Computed values

We ran BEEF-vdW on KSmTe2 (space group R-3m, rhombohedral) and found that its density of states N(E) averaged over approximately E_F ± 0.2 eV is 1.837 states/eV per atom, its mean Fermi speed is 0.640 10⁵ m/s, its spin polarization around the Fermi energy is 88.50 % and its maximum site-projected spin moment is 5.322 μ_B.